- Ga1 Pd1 Sc1 (No. 62), (0 0 1) surface, film thickness 3.7 Å: DFT (PBEsol) surface energy per unit area 1.85 J/m2
- N6 Sc1 Y2 Zr3 (No. 12): PET-OMat-S (machine-learned potential) formation energy per atom -1.85 eV atom⁻¹
- Ti8ZnSb2 (C2/m), (100) surface, 13.5 Å film: DFT (PBEsol) DOS near EF (about ±0.2 eV) 1.306 states/eV per atom
- Hg3 Te4 Zn1 (No. 38), Li at the Hg position (site 1 of 2), substitution level 1/12: r²SCAN+D3(BJ) computed largest Eg near the Fermi energy 0.287 eV, computed energy gap between occupied and unoccupied states 0.000 eV
- Be1 Se4 Zn3 (No. 160), (11-20) surface, film thickness 7.8 Å: DFT (PBEsol) computed Eg^dir 2.222 eV
- Al1 Lu1 Mg1 O4 (No. 160), neutral O-site vacancy (next to 1 Al), 28-site supercell, all Δμ = 0 relative to the elemental phases: DFT (PBEsol) formation enthalpy 6.56 eV
- Fe1 Nb1 Ni2 (No. 139), Ta at the Nb position, substitution level 1/9: DFT (PBEsol) energy of substitution -0.20 eV
- Au (gold) (No. 12), substitutional Pd atom (site 2 of 2), substitution level 1/27: hybrid DFT (HSE06) (remark: doubtful) DOS near EF (about ±0.4 eV) 0.196 states/eV per atom
- Cr1 Ru1 Ta2 (No. 225), neutral Cr-site vacancy, 32-site supercell, all Δμ = 0 relative to the elemental phases: hybrid DFT (HSE06) (remark: doubtful: it includes the strain energy of another functional's geometry) formation enthalpy 1.36 eV
- Cd1 S2 Te3 Zn4 (No. 8): hybrid DFT (HSE06) cell length a 13.88 Å, b-axis lattice constant 4.215 Å, unit-cell edge length c 10.25 Å, D_calc 5.205 g/cm³, mean NN distance 2.462 Å, β angle of the conventional unit cell 119.2 deg
- Rh3 Ta1, thin (111)-oriented layer, ~11 Å thick, outermost Rh replaced by Pd: WC DOS near EF (about ±0.2 eV) 0.771 states/eV per atom
- FeCoPdNi (P4mm), (110) surface, 3.6 Å film: DFT (PBEsol) vacuum work function 4.81 eV
- C3 Nb2 Zr2 (No. 166), neutral antisite Nb on the Zr sublattice, 28-site supercell, all Δμ = 0 relative to the elemental phases: DFT (r2SCAN) formation enthalpy 0.35 eV
- Br5 Cs2 Mo1 O1 (No. 107), (1 0 0) surface, film thickness 11.2 Å: r²SCAN+D3(BJ) maximum site-projected spin moment 0.461 μ_B
- Cd7 Se1 Te7 Zn1 (No. 8), S at the Te position (site 3 of 7), substitution level 1/21: PET-OMat-S (machine-learned potential) energy of substitution -0.27 eV
- Mn1 Ti1 W2 (No. 216): MACE-MPA-0 (machine-learned potential) formation energy per atom -0.11 eV atom⁻¹
- Ni4 Pt5 (No. 12), (0 0 1) surface, film thickness 22.7 Å: DFT (r2SCAN) vacuum work function 4.76 eV
- Co7 Fe1 Ni2 (No. 2), Au at the Co position (next to 9 Co, 1 Fe and 2 Ni), substitution level 1/21: DFT (r2SCAN) DOS near EF (about ±0.4 eV) 0.848 states/eV per atom, spin polarization ratio near the Fermi energy -69.57 %, total spin magnetic moment of the cell 49.23 μ_B, maximum site-projected spin moment 3.010 μ_B
- Ge1 Nb1 Pd1 (No. 189): optB88-vdW DOS near EF (about ±0.4 eV) 0.736 states/eV per atom
- C5 Zr6 (No. 12), neutral C-site vacancy (site 3 of 3), periodic cell with 33 atoms: hybrid DFT (HSE06) DOS near EF (about ±0.4 eV) 0.249 states/eV per atom
- Co1 Fe1 Rh2 (No. 119), neutral Co-site vacancy, periodic cell with 32 atoms: PBEsol+DMFT largest lasting magnetic moment of any d shell in the paramagnetic regime 2.200 μ_B, largest instantaneous d-electron local moment 2.606 μ_B
- full-Heusler LiRhGa2, Ir at the Rh position, substitution level 1/8: DFT (r2SCAN) energy of substitution 0.18 eV
- La4PtCu3 (Pmm2): MACE-MPA-0 (machine-learned potential) shear modulus (VRH average) 11.13 GPa, aggregate Young's modulus Y (VRH) 30.76 GPa, Γ-point frequency of the computational cell's topmost phonon branch 121.3 cm-1, Poisson's ratio (Voigt–Reuss–Hill average) 0.382, isotropic aggregate VP 2.748 km/s, polycrystalline transverse sound velocity 1.199 km/s
- chalcopyrite AGS (No. 122), Pt at the Ag position, substitution level 1/8: DFT-LDA (remark: doubtful: the moment doesn't fit the electron count, so bands are partly filled on this k-mesh) total spin magnetic moment of the cell 0.782 μ_B, maximum site-projected spin moment 0.353 μ_B